Crystal & Symmetry & System & Method & Remark & Result \\
\hline
hexagonal La₂V₃Ni₉As₇ (lanthanum vanadium nickel arsenide) & P6̄ & - & GGA-PBE & - & formation energy -0.6 eV per atom \\
tetragonal RbGaF₄ (rubidium gallium fluoride) & I4̄m2 & lattice fixed to that of CsGaF₄ & PET-MAD-S 1.6 (machine-learned potential) & - & elastic constant C44 1.13 GPa; Poisson's ratio (Hill average) 0.354 \\
orthorhombic Si₂GeO₆ & C222 & (100) plane strained biaxially by -2% & HSE06@PBE & - & calculated band gap 6.6 eV \\
trigonal SnHfS₄ (tin hafnium sulfide) & P3̄m1 & lattice fixed to that of SnPtS₄ & PET-OMAD-S+D3(BJ) (machine-learned potential) & doubtful: it relaxed to a cell whose proportions differ from the given one's by over 8% & lowest optical phonon at the zone centre (negative if imaginary) 66.53 cm⁻¹ \\
rhombohedral Ga₅AlN₃Sb₃ & R3 & - & GGA-PBEsol & - & volume 19 Å³ per atom \\
monoclinic CoPt₂NiSi₄ (cobalt platinum nickel silicide) & Pm & at a pressure of 3 GPa & r²SCAN & - & longest distance from Ni to its first shell of neighbours 2.836 Å; change in volume -1.453 % \\
tetragonal Sr₂ZrOsO₆ (strontium zirconium osmium oxide) & P4/mmm & - & GGA-PBE & doubtful: it includes the strain energy of another functional's geometry & formation energy -2.5 eV per atom \\
Y2TaNbO8 & C2 & -3% uniaxial strain along [010] & GGA-PBE & - & calculated smallest direct gap 3.895 eV \\
tetragonal CdZnO₂ (cadmium zinc oxide) & P4̄m2 & - & GGA-PBEsol & without LO-TO splitting & highest zone-center phonon frequency 495 cm⁻¹ \\
ScAlN2 & Pna21 & - & MACE-MPA-0 (machine-learned potential) & - & volume 12 Å³ per atom \\
trigonal HgMn₃S₄ (mercury manganese sulfide) & P3̄m1 & at a pressure of 1.5 GPa & r²SCAN+rVV10 & - & net magnetic moment 0.4 μB per atom \\
Sn2PbSi & P3m1 & at 4.5 GPa & PBEsol+D3(BJ) & - & density of states within about 0.2 eV of the Fermi level 0.230 states/eV per atom; mean Fermi velocity 4.812 10⁵ m/s \\